Simulation summary

When Cu₁₁Mg₄O₁₅ (Pm) is calculated with DFT (r2SCAN), the nearest neighbours (Cu–O) is 1.90 Å and the nearest neighbours (Mg–O) is 2.01 Å. We ran DFT (r2SCAN) on MnRh₃Sc₂ (Cmmm) and found that its nearest neighbours (Sc–Rh) is 2.68 Å and its nearest neighbours (Mn–Rh) is 2.72 Å.